DFT-HSE06 predicts that the (10-10) surface plane of hexagonal SnBr$_{2}$ (tin bromide) (P6$_{3}$/m) (film 14.3 angstroms in thickness) has an electron affinity of 3.4 eV.
mTASK gives Hf2TiInC (P4/mmm) a N(E) within ~0.4 eV of E$_{F}$ of 0.550 states/eV per atom.
DFT-HSE06 gives the (001) surface of SrMnZrN3 (P21/m) (14.6 Å film) a theoretical bandgap energy of 0.0 eV.
HISS gives the (100) surface of Ca2CdSbBi (Cmc21) (4.7 Å film) (remark: doubtful: it includes the strain energy of another functional's geometry) a surface energy of 0.7 J m⁻².
DFT-r2SCAN gives $\mathrm{Sb_{Se}}$ in tetragonal K$_{2}$Sc$_{2}$Bi$_{2}$Se (potassium scandium bismuth selenide) (I4/mmm) (1 out of 5) an energy of substitution of 2.9 eV.
DFT-PBEsol predicts that cubic GeMg$_{4}$O$_{8}$Si (F-43m) has a m$_{e}$* of 0.36 mₑ.
DFT-HSE06 gives rhombohedral YZrN$_{2}$ (yttrium zirconium nitride) (R-3m) a N(E) within ~0.4 eV of E$_{F}$ of 0.183 states/eV per atom.
DFT-r2SCAN predicts that tetragonal AgHg$_{2}$AlTe$_{4}$ (silver mercury aluminum telluride) (I-42m) has a harmonic average of the effective mass of holes over crystal directions of 0.133 mₑ, an isotropic shear modulus μ (Hill approximation) of 15.55 GPa, an isotropic Young's modulus in the Voigt–Reuss–Hill (VRH) scheme of 41.66 GPa, a C11 of 56.83 GPa, a C12 of 36.43 GPa and a C13 of 37.31 GPa.
DFT-PBEsol gives the (11-20) surface plane of rhombohedral SrIn$_{2}$SnO$_{6}$ (strontium indium tin oxide) (R-3) (film 11.1 angstroms in thickness) an E$_{vac}$ − E$_{VBM}$ of 6.6 eV.
DFT (LDA) gives $\mathrm{Ag_{Cu}}$ in hexagonal Cu$_{3}$Ge (copper germanide) (P6$_{3}$/mmc) (1 out of 18) a N(E) within ~0.4 eV of E$_{F}$ of 0.270 states/eV per atom.
DFT-PBEsol gives monoclinic intermetallic Ba$_{3}$Mg$_{2}$Al$_{7}$ (C2/m) a N(E) within ~0.4 eV of E$_{F}$ of 0.442 states/eV per atom.
DFT-PBEsol predicts that tetragonal intermetallic Rh$_{5}$NiAl$_{4}$ (110) (P4/mmm) (film 8.4 angstroms in thickness) has a N(E) within ~0.2 eV of E$_{F}$ of 0.761 states/eV per atom, a spin polarisation near the Fermi level of -15.13 % and a maximum site-projected spin moment of 0.758 μB.
DFT-HSE06 gives $\mathrm{Ge_{Si}}$ in tetragonal Nb$_{2}$MnSi$_{2}$ (niobium manganese silicide) (P4/mbm) (1 out of 12) (remark: not the ground state; doubtful: it includes the strain energy of another functional's geometry) an energy of substitution of 0.6 eV.
DFT-r2SCAN gives tetragonal intermetallic LaYAg$_{2}$ (P4/mmm) a N(E) within ~0.2 eV of E$_{F}$ of 0.773 states/eV per atom and a mean Fermi speed of 4.485 10⁵ m/s.
DFT-r2SCAN gives tetragonal AgCuAl$_{2}$Se$_{4}$ (silver copper aluminum selenide) (I-42m) an E$_{form}$ of -0.7 eV atom⁻¹.
rVV10 predicts that a sheet of rhombohedral CaGe$_{2}$P$_{2}$ (R-3m) (1-layer) has an E$_{form}$ of -0.4 eV atom⁻¹.